{"formula": "cubic diamond (C)", "case": "substitutional Au, charge 0, spin 3/2, about Td symmetry, nucleus: Au with 4 C at 1.91 Å, part of the defect and with the most spin", "xc": "PBEsol on HSE06 geometries", "remark": "transition-metal guests' couplings missed their lab check; the orbital term is left out, and may be large", "isotropic hyperfine parameter a for ¹⁹⁷Au [MHz]": -41.7, "gold-197 anisotropic hf parameter b (A∥ = a + 2b) [MHz]": 0.00}